First-principles data

Al$_{4}$Au$_{2}$Hf$_{3}$ (space group C2/m) | DFT-r2SCAN | single-crystal elastic constant C46: 3.7 GPa
Rh$_{6}$V$_{5}$Ge (space group Immm) | DFT-r2SCAN | single-crystal elastic constant C44: 141 GPa | single-crystal elastic constant C55: 163 GPa | single-crystal elastic constant C66: 123 GPa
Ga$_{9}$Ru$_{5}$La$_{2}$ (space group I4/mmm) | DFT-r2SCAN | single-crystal elastic constant C11: 224 GPa | single-crystal elastic constant C12: 108 GPa | single-crystal elastic constant C13: 92.3 GPa | single-crystal elastic constant C33: 228 GPa | single-crystal elastic constant C44: 89.1 GPa | single-crystal elastic constant C66: 95.8 GPa
Sr3Pt8Ga (space group R3m) | DFT-r2SCAN | single-crystal elastic constant C11: 174 GPa | single-crystal elastic constant C12: 108 GPa | single-crystal elastic constant C13: 75.2 GPa | single-crystal elastic constant C33: 206 GPa | single-crystal elastic constant C44: 34.3 GPa | single-crystal elastic constant C14: 12.3 GPa